When InZn<sub>7</sub>Sr<sub>2</sub> in P-4m2 is calculated with DFT-r2SCAN, the plasma frequency ω<sub>p</sub> is 5.63 eV, the rms Fermi velocity ⟨v_F²⟩^(1/2) is 7.51 ×10⁵ m/s, the ρ<sub>0λ</sub> product is 12.2 ×10⁻¹⁶ Ω m², the smallest intraband plasma frequency is 4.79 eV, the maximum plasma frequency is 6.01 eV and the electrical resistivity times electron mean free path (ρ·λ) for transport along the best axis is 10.4 ×10⁻¹⁶ Ω m².
We ran DFT-r2SCAN on GaZr<sub>6</sub>Sb<sub>2</sub> in P-62m and found that its plasma frequency ω<sub>p</sub> is 2.11 eV, its rms Fermi velocity ⟨v_F²⟩^(1/2) is 3.67 ×10⁵ m/s, its ρ<sub>0λ</sub> product is 41.7 ×10⁻¹⁶ Ω m², its smallest intraband plasma frequency is 1.35 eV, its maximum plasma frequency is 3.11 eV and its electrical resistivity times electron mean free path (ρ·λ) for transport along the best axis is 19.7 ×10⁻¹⁶ Ω m².
We ran DFT-r2SCAN on Zn<sub>2</sub>AuLaGe in I4mm and found that its plasma frequency ω<sub>p</sub> is 4.70 eV, its rms Fermi velocity ⟨v_F²⟩^(1/2) is 6.49 ×10⁵ m/s, its ρ<sub>0λ</sub> product is 15.3 ×10⁻¹⁶ Ω m², its smallest intraband plasma frequency is 4.46 eV, its maximum plasma frequency is 4.82 eV and its electrical resistivity times electron mean free path (ρ·λ) for transport along the best axis is 14.1 ×10⁻¹⁶ Ω m².
We ran DFT-r2SCAN on La<sub>6</sub>SbO<sub>12</sub> in R-3 and found that its plasma frequency ω<sub>p</sub> is 0.66 eV, its rms Fermi velocity ⟨v_F²⟩^(1/2) is 0.62 ×10⁵ m/s, its ρ<sub>0λ</sub> product is 78.0 ×10⁻¹⁶ Ω m², its smallest intraband plasma frequency is 0.49 eV, its maximum plasma frequency is 0.73 eV and its electrical resistivity times electron mean free path (ρ·λ) for transport along the best axis is 65.3 ×10⁻¹⁶ Ω m².
When Zn<sub>2</sub>BaF<sub>7</sub> in Cmmm is calculated with DFT-r2SCAN, the plasma frequency ω<sub>p</sub> is 1.60 eV, the rms Fermi velocity ⟨v_F²⟩^(1/2) is 1.86 ×10⁵ m/s, the ρ<sub>0λ</sub> product is 38.8 ×10⁻¹⁶ Ω m², the smallest intraband plasma frequency is 0.49 eV, the maximum plasma frequency is 1.95 eV and the electrical resistivity times electron mean free path (ρ·λ) for transport along the best axis is 24.5 ×10⁻¹⁶ Ω m².
When Sn<sub>2</sub>Ir<sub>3</sub>Mg<sub>2</sub> in R-3m is calculated with DFT-r2SCAN, the plasma frequency ω<sub>p</sub> is 4.72 eV, the rms Fermi velocity ⟨v_F²⟩^(1/2) is 5.37 ×10⁵ m/s, the ρ<sub>0λ</sub> product is 14.2 ×10⁻¹⁶ Ω m², the smallest intraband plasma frequency is 2.61 eV, the maximum plasma frequency is 5.48 eV and the electrical resistivity times electron mean free path (ρ·λ) for transport along the best axis is 11.1 ×10⁻¹⁶ Ω m².
We ran DFT-r2SCAN on Ga<sub>9</sub>Pt<sub>3</sub>Y<sub>2</sub> in C2/c and found that its plasma frequency ω<sub>p</sub> is 2.14 eV, its rms Fermi velocity ⟨v_F²⟩^(1/2) is 2.67 ×10⁵ m/s, its ρ<sub>0λ</sub> product is 30.9 ×10⁻¹⁶ Ω m², its smallest intraband plasma frequency is 2.01 eV, its maximum plasma frequency is 2.30 eV and its electrical resistivity times electron mean free path (ρ·λ) for transport along the best axis is 28.1 ×10⁻¹⁶ Ω m².
We ran DFT-r2SCAN on ScZnAl in Imma and found that its plasma frequency ω<sub>p</sub> is 4.92 eV, its rms Fermi velocity ⟨v_F²⟩^(1/2) is 4.65 ×10⁵ m/s, its ρ<sub>0λ</sub> product is 10.8 ×10⁻¹⁶ Ω m², its smallest intraband plasma frequency is 4.80 eV, its maximum plasma frequency is 5.03 eV and its electrical resistivity times electron mean free path (ρ·λ) for transport along the best axis is 9.92 ×10⁻¹⁶ Ω m².
When Au<sub>3</sub>PdLa in P2<sub>1</sub>/m is calculated with DFT-r2SCAN, the plasma frequency ω<sub>p</sub> is 3.30 eV, the rms Fermi velocity ⟨v_F²⟩^(1/2) is 4.90 ×10⁵ m/s, the ρ<sub>0λ</sub> product is 23.5 ×10⁻¹⁶ Ω m², the smallest intraband plasma frequency is 3.09 eV, the maximum plasma frequency is 3.47 eV and the electrical resistivity times electron mean free path (ρ·λ) for transport along the best axis is 21.0 ×10⁻¹⁶ Ω m².
We ran DFT-r2SCAN on YFeGa2 in Cmmm and found that its plasma frequency ω<sub>p</sub> is 3.01 eV, its rms Fermi velocity ⟨v_F²⟩^(1/2) is 3.96 ×10⁵ m/s, its ρ<sub>0λ</sub> product is 23.3 ×10⁻¹⁶ Ω m², its smallest intraband plasma frequency is 1.31 eV, its maximum plasma frequency is 3.72 eV and its electrical resistivity times electron mean free path (ρ·λ) for transport along the best axis is 15.5 ×10⁻¹⁶ Ω m².
We ran DFT-r2SCAN on LaSc3 in Imm2 and found that its plasma frequency ω<sub>p</sub> is 2.16 eV, its rms Fermi velocity ⟨v_F²⟩^(1/2) is 1.80 ×10⁵ m/s, its ρ<sub>0λ</sub> product is 20.7 ×10⁻¹⁶ Ω m², its smallest intraband plasma frequency is 1.82 eV, its maximum plasma frequency is 2.45 eV and its electrical resistivity times electron mean free path (ρ·λ) for transport along the best axis is 16.8 ×10⁻¹⁶ Ω m².
We ran DFT-r2SCAN on IrRhRuNi in R3m and found that its plasma frequency ω<sub>p</sub> is 6.10 eV, its rms Fermi velocity ⟨v_F²⟩^(1/2) is 4.07 ×10⁵ m/s, its ρ<sub>0λ</sub> product is 6.07 ×10⁻¹⁶ Ω m², its smallest intraband plasma frequency is 4.29 eV, its maximum plasma frequency is 6.83 eV and its electrical resistivity times electron mean free path (ρ·λ) for transport along the best axis is 4.93 ×10⁻¹⁶ Ω m².